| Formula | Space group | System | Method | Remark | Formation energy relative to that of Zr's most stable site (extreme Co-rich limit, where a native defect costs no energy) [eV] | Formation energy relative to that of Zr's most stable site (extreme Si-rich limit, where a native defect costs no energy) [eV] | Formation energy relative to that of Zr's most stable site (chemical potentials midway between their two extremes) [eV] |
|---|---|---|---|---|---|---|---|
| CoSi (cobalt monosilicide) | #198 | substitutional Zr on the Si site | r²SCAN | not checked against measurements | 0.00 | 0.00 | 0.00 |